1. Fe3Ge (space group Cmcm): r²SCAN theoretical band gap 0.00 eV
2. Ta5Nb3O12 (space group P1): HSE theoretical band gap 0.97 eV
3. (10-10)-oriented F₆RhZn surface (space group R-3), thickness t = 7.2 Å: GGA-PBEsol theoretical band gap 0.00 eV
4. TlPO3 (space group P21/c), (001) surface, 18.1 Å film: GGA-PBEsol theoretical band gap 3.91 eV
5. (110)-oriented Mg₂SeTe surface (space group P4/mmm), thickness t = 11.4 Å: r²SCAN theoretical band gap 1.75 eV
6. Zr4Rh4Sb3As (space group P-43m): HSE theoretical band gap 1.65 eV
7. CaCrF₅ (space group C2/c): PBEsol+U theoretical band gap 2.60 eV
8. CaGe₂Rh₂ (space group I4/mmm): HSE theoretical band gap 0.00 eV
9. (100)-oriented beta-potassium tetrahydroborate surface, thickness t = 4.6 Å: LDA theoretical band gap 5.36 eV
10. S₃Se₉Ta₄ (space group Pm): HSE06+D3(BJ) theoretical band gap 0.00 eV
11. (10-10)-oriented InPdSr surface (space group P-62m), thickness t = 19.6 Å: HISS theoretical band gap 0.00 eV
12. magnesium sulphide (MgS) (space group P6₃mc): HSE06@PBE theoretical band gap 4.49 eV